Within r²SCAN, Sc3ZrCo8 in R3m is found to have a nearest neighbours (Co–Co) of 2.43 Å, a nearest neighbours (Sc–Co) of 2.84 Å and a nearest neighbours (Zr–Co) of 2.85 Å.
Within r2SCAN+rVV10, Cs2LiCmAt6 in Fm-3m is found to have a nearest neighbours (Li–At) of 3.00 Å, a nearest neighbours (Cm–At) of 3.13 Å and a nearest neighbours (Cs–At) of 4.34 Å.
Within r2SCAN+rVV10, La6P5F in C2/m, monoclinic is found to have a nearest neighbours (La–P) of 2.95 Å and a nearest neighbours (La–F) of 2.98 Å.
Within r²SCAN, TaTi5C3 in C2/m, monoclinic is found to have a nearest neighbours (Ti–C) of 2.11 Å and a nearest neighbours (Ta–C) of 2.13 Å.
NpAg3F8 in I4/mmm, tetragonal was studied in r2SCAN+U, where its nearest neighbours (Np–F) equals 2.26 Å and its nearest neighbours (Ag–F) equals 2.46 Å.
ScMgAu in P-62m was studied in r²SCAN, where its nearest neighbours (Mg–Au) equals 2.69 Å and its nearest neighbours (Sc–Au) equals 2.95 Å.
Ga3ZnBa in I-4m2, tetragonal was studied in r²SCAN, where its nearest neighbours (Ga–Ga) equals 2.65 Å, its nearest neighbours (Zn–Ga) equals 2.65 Å and its nearest neighbours (Ba–Ga) equals 3.44 Å.
Within r²SCAN, GaPtTh in P-62m, hexagonal is found to have a nearest neighbours (Pt–Ga) of 2.70 Å and a nearest neighbours (Th–Pt) of 3.01 Å.